First-principles data

rhombohedral Ta2MoN3 (R32) was studied in LDA, where its computed band gap equals 0.00 eV. rhombohedral RbMg2BO3Br2 (R32) was studied in r²SCAN, where its static permittivity equals 4.2.